When a neutral Hf vacancy in Y2Hf2O7 [C2/m] (33-atom cell) is calculated with PBEsol, the mean outward shift of the defect site's first shell of neighbours is 0.318 Å and the largest shift of a host atom is 0.903 Å.